Simulation summary

With DFT-HSE06, we obtain for RuNi5 (Amm2) (remark: doubtful: it includes the strain energy of another functional's geometry) an E_f of 0.04 eV atom⁻¹.
With r2SCAN+D3(BJ), we obtain for ordered TiPtSe2.5Te1.5 (P3m1) (remark: doubtful: it includes the strain energy of another functional's geometry) an E_f of -0.77 eV atom⁻¹.
Calculations on ordered Mg0.25Hg0.5Zn0.25Te (R3m) with DFT-PBEsol yield an E_f of -0.36 eV atom⁻¹.
Calculations on the Rh-Mg-Al compound Rh5MgAl4 (P4/mmm) with PET-OMat-S (machine-learned potential) yield an E_f of -1.00 eV atom⁻¹.
With DFT-r2SCAN, we obtain for C14H12N2O4 (P-1) (remark: doubtful: it includes the strain energy of another functional's geometry) an E_f of -0.30 eV atom⁻¹.
With DFT-PBEsol, we obtain for the calcium antimonide CaSb4 (P2_1/c) an E_f of -0.24 eV atom⁻¹.
With DFT-PBEsol, we obtain for the Ta-W-Al compound TaWAl6 (C2/m) an E_f of -0.21 eV atom⁻¹.
Calculations on the calcium yttrium oxide Ca2YO3 (P-3m1) with DFT-HSE06 yield an E_f of -2.92 eV atom⁻¹.
With DFT (LDA), we obtain for SnTaSi4CGe5 (R3) (remark: doubtful: it includes the strain energy of another functional's geometry) an E_f of 0.41 eV atom⁻¹.
With r2SCAN+D3(BJ), we obtain for AgAu3Bi4O8 (R-3m) (remark: doubtful: it includes the strain energy of another functional's geometry) an E_f of -0.80 eV atom⁻¹.
Calculations on the Au-Pb-Bi compound AuPbBi (Fddd) with DFT-HSE06 (remark: doubtful: it includes the strain energy of another functional's geometry) yield an E_f of -0.02 eV atom⁻¹.
Calculations on Zn2Cd5S6Se (R3m) with PET-OMat-S+D3(BJ) (machine-learned potential) yield an E_f of -0.69 eV atom⁻¹.
With PET-OMat-S (machine-learned potential), we obtain for the tin magnesium sulfide SnMg2S3 (P3m1) an E_f of -0.98 eV atom⁻¹.
With DFT-PBEsol, we obtain for the Ti-Mo-Cu compound Ti3Mo2Cu (P-3m1) an E_f of -0.08 eV atom⁻¹.
Calculations on the yttrium copper indium oxide Y2CuInO5 (P3m1) with rev-vdW-DF2 yield an E_f of -2.40 eV atom⁻¹.
Calculations on ordered Hf0.5Zr0.5Pt6In (I4/mmm) with AM05 (remark: doubtful: it includes the strain energy of another functional's geometry) yield an E_f of -0.76 eV atom⁻¹.